amorphous InGaZnO₄ with a low mass density of 4.75 g cm⁻³, O atom (neighbours Ga at 1.85 Å (which has 3 O), Ga at 1.88 Å (4 O), In at 2.27 Å (5 O); 2.92 Å from the defect) at an O vacancy (charge +1; the missing O was bonded to 2 Ga and 1 Zn; nearest metals Ga at 1.7 Å, Ga at 1.9 Å, Zn at 2.3 Å, Ga at 3.6 Å and In at 3.8 Å) by LAK on r²SCAN geometries (remark: not checked against measurements; a learned potential made the glass; this form is never the stable one in HSE06) -> A_iso(¹⁷O) -48.0 MHz, ¹⁷O hyperfine principal value (smallest in magnitude) -37.7 MHz, intermediate-magnitude principal value of the ¹⁷O hyperfine tensor -38.0 MHz, largest-magnitude principal value of the ¹⁷O hyperfine tensor -68.2 MHz